First-principles data

a 3-atom Cu cluster on Si(100)-(2×1), with one OH and one H on each dimer, and every OH on the same side of the row, lowest form found, unreacted with the surface / rev-vdW-DF2 (remark: the same calculation in r2SCAN+rVV10 missed its lab check; an atom lies within the surface; includes the cost of raising sunken adatoms to the surface; rests on an intact structure that is metastable against reacting with the surface; the flat form isn't level) / energy released per atom when isolated adatoms aggregate into the cluster (positive if exothermic) 0.43 eV / energy required to detach a single atom from the cluster onto the bare surface as an isolated adatom 0.50 eV
Ag_4/NH-TiN(111) (full NH layer on the next N sites), lowest-energy isomer identified, without surface reaction / GGA-PBEsol (remark: the same calculation in r2SCAN+rVV10 missed its lab check; a larger cell may hold a lower, longer shape; an idealized termination) / energy released per atom when isolated adatoms aggregate into the cluster (positive if exothermic) 0.92 eV / energy required to detach a single atom from the cluster onto the bare surface as an isolated adatom 1.17 eV / energy per atom relative to the bulk metal 1.45 eV / cohesive energy per atom of the adsorbed cluster, including its bonding to the surface, vs. free atoms (positive = bound) 1.63 eV / ΔE of fission into supported clusters of size 2 and 2 1.01 eV
3-atom copper cluster on the α-cristobalite SiO2(101) surface functionalized with 4.9 NH2 groups per nm², lowest-energy isomer identified, without surface reaction / GGA-PBEsol (remark: the same calculation in r2SCAN+rVV10 missed its lab check; may include a change of the surface itself; the surface is metastable, as it has a lower form) / energy released per atom when isolated adatoms aggregate into the cluster (positive if exothermic) 1.05 eV / energy required to detach a single atom from the cluster onto the bare surface as an isolated adatom 1.22 eV / energy per atom relative to the bulk metal 1.97 eV / cohesive energy per atom of the adsorbed cluster, including its bonding to the surface, vs. free atoms (positive = bound) 2.11 eV
adsorbed ruthenium cluster of 6 atoms on clean α-Al2O3(0001), lowest-energy isomer identified, without surface reaction / r²SCAN+rVV10 (remark: this method missed its lab check; the flat form isn't level) / energy released per atom when isolated adatoms aggregate into the cluster (positive if exothermic) 2.37 eV / energy required to detach a single atom from the cluster onto the bare surface as an isolated adatom 3.29 eV / energy per atom relative to the bulk metal 2.45 eV / cohesive energy per atom of the adsorbed cluster, including its bonding to the surface, vs. free atoms (positive = bound) 4.22 eV / ΔE of fission into supported clusters of size 4 and 2 3.58 eV / ΔE of fission into supported clusters of size 3 and 3 4.01 eV
a 6-atom Sb cluster on a free monolayer of MoS2, with one top S in 16 missing, lowest form found, unreacted with the surface / rev-vdW-DF2 (remark: the same calculation in r2SCAN+rVV10 missed its lab check; each separated part has a vacancy of its own) / energy released per atom when isolated adatoms aggregate into the cluster (positive if exothermic) -0.56 eV / energy required to detach a single atom from the cluster onto the bare surface as an isolated adatom -0.38 eV / ΔE of fission into supported clusters of size 4 and 2 0.83 eV / ΔE of fission into supported clusters of size 3 and 3 1.42 eV